{"compound": "tetragonal Pd3In2AlI2", "space_group": "I-4m2, tetragonal", "method": "GGA-PBE", "remark": "doubtful: it includes the strain energy of another functional's geometry", "formation energy per atom [eV/atom]": -0.39}
{"compound": "trigonal InAl2N3", "space_group": "P3m1, trigonal", "system": "under uniaxial strain of +2% in the [11-20] direction", "method": "GGA-PBE", "theoretical Eg^dir [eV]": 1.051}